{"formula": "ordered PbSe₀.₆Te₀.₄", "sg": "C2/m, #12", "case": "(001) in-plane biaxial strain of -1%", "xc": "DFT (PBEsol)", "longest distance from Se to its first shell of neighbours [Å]": 3.099, "strain normal to the (001) plane [%]": 0.781}
{"formula": "RuMo", "sg": "P6̄m2, #187", "case": "(0001) in-plane biaxial strain of -1.2%", "xc": "DFT (PBEsol)", "strain normal to the (0001) plane [%]": 0.696}
{"formula": "silver antimony selenide", "sg": "P4/mmm, #123", "case": "uniaxially strained by +1.5% along [110]", "xc": "RPBE", "volume [Å³/atom]": 25}
{"formula": "Ga2S2Te", "sg": "I41md", "case": "-2.4% biaxial strain in the (001) plane", "xc": "DFT (PBEsol)", "theoretical band gap [eV]": 1.8}
{"formula": "ordered CoAgIn₁.₅Al₁.₅", "sg": "Pm, #6", "case": "(001) in-plane biaxial strain of -3%", "xc": "vdW-DF-C09", "remark": "doubtful", "density of states within about 0.2 eV of the Fermi level [states/eV per atom]": 0.344, "energy relative to the unstrained cell [meV/atom]": 14.64}
{"formula": "NiCo₅Ti₄", "sg": "P4/mmm, #123", "xc": "DFT (PBEsol)", "lattice constant a [Å]": 2.982, "lattice constant c [Å]": 13.63, "density [g/cm³]": 7.467, "mean distance to the nearest neighbour [Å]": 2.484}
{"formula": "SnZnMn₆C₂", "sg": "P4/mmm, #123", "xc": "DFT (PBE)", "remark": "doubtful: it includes the strain energy of another functional's geometry", "formation energy [eV/atom]": 0.0}
{"formula": "SnTiCu₂O₆", "sg": "R3, #146", "xc": "DFT (PBE)", "remark": "doubtful: it includes the strain energy of another functional's geometry", "formation energy [eV/atom]": -1.4}
{"formula": "iron(III) tantalate", "sg": "Cmmm, #65", "xc": "r2SCAN meta-GGA", "remark": "not the ground state", "density [g/cm³]": 7.460, "mean distance to the nearest neighbour [Å]": 1.986, "lattice constant a [Å]": 6.542, "lattice constant b [Å]": 6.704, "lattice constant c [Å]": 3.053, "shortest distance from Fe to another atom [Å]": 2.006}
{"formula": "ordered Mg₀.₂₅Zn₀.₇₅O", "sg": "Pm, #6", "case": "ordering with Pm symmetry, 42% of pairs unlike", "xc": "DFT-LDA", "energy relative to the Pm order with 38% unlike pairs [meV/atom]": -0.789}
{"formula": "SnNCl", "sg": "P3m1, #156", "case": "uniaxially strained by -3% along [11̄00]", "xc": "GW (G₀W₀@PBE)", "theoretical smallest direct gap [eV]": 1.848}
{"formula": "CuAuCs₂O₂", "sg": "C2/m, #12", "xc": "DFT (PBEsol)", "theoretical band gap [eV]": 1.2}
{"formula": "AgCoY₂", "sg": "P4/mmm, #123", "xc": "PET-OMat-S (machine-learned potential)", "lowest optical phonon at the zone centre (negative if imaginary) [cm⁻¹]": 86.15}
{"formula": "ordered HgTe₀.₇₅Se₀.₂₅", "sg": "P4̄3m, #215", "case": "uniaxially strained by +1.6% along [110]", "xc": "Stillinger-Weber (force field)", "volume [Å³/atom]": 32}
{"formula": "Sn₈CuAu", "sg": "C222, #21", "case": "under biaxial strain of -3.6% in the (100) plane, other dimensions fixed", "xc": "r2SCAN meta-GGA", "density of states within about 0.2 eV of the Fermi level [states/eV per atom]": 0.377}
{"formula": "Zn₆MgO₇", "sg": "Imm2, #44", "xc": "PBE+D3(BJ)", "remark": "without LO-TO splitting", "highest zone-center phonon [cm-1]": 598}